Computed values

We ran r2SCAN meta-GGA on Co$_{3}$CuAl$_{4}$ in Im$\bar{3}$m, cubic and found that its heat of formation is -0.45 eV atom⁻¹.
When YBiO4 in C2/c is calculated with r2SCAN+rVV10, the heat of formation is -2.24 eV atom⁻¹.
We ran r2SCAN+rVV10 on alpha-lead(II) orthovanadate and found that its heat of formation is -2.11 eV atom⁻¹. In the lab, Pb3V2O8 (P21/c) shows a formation enthalpy of -567.7 kcal/mol (powder, 298.15 K, from the elements, solution calorimetry).
When α-BaCu$_{2}$S$_{2}$ is calculated with r2SCAN+rVV10, the heat of formation is -1.14 eV atom⁻¹.